Simulation summary

formula, case, theory, remark, change in E_ads with respect to the pristine surface (positive = less strongly bound) [eV]
CH3OH/Mo(110) with 2.3 EtCp nm⁻² preadsorbed, periodic surface cell of 1.75 square nanometres, optB88-vdW//rev-vdW-DF2, the same calculation in rev-vdW-DF2 missed its lab check on clean surfaces; the clean surface's cell may differ in width; it binds differently on the clean surface, 0.31